DFT results

[PBEsol] alpha-O5V2 (Pmmn): net moment = 0.0 μB per atom
[r²SCAN+rVV10] O2SSc2 (P63/mmc): net moment = 0.0 μB per atom
[HSE06] Tl3(SeO4)F (P-43m): net moment = 0.0 μB per atom
[r²SCAN] BF5K2 (P-421m): net moment = 0.0 μB per atom
[r²SCAN+U] CsCr2F6 (C2/m): net moment = 0.8 μB per atom
[PBE] Ca3B2N8 (Cmmm): net moment = 0.0 μB per atom
[r²SCAN] La2Co2PdP4 (P-4m2) (remark: the magnetic order is undecided): net moment = 0.0 μB per atom
[PBE] Li4Sr3Ge2N6 (C2/m): net moment = 0.0 μB per atom